Computed values

* CuSrGe(11-20) slab (space group P-6m2, hexagonal), 12.5 Å film: r2SCAN meta-GGA E_vac − E_F 3.5 eV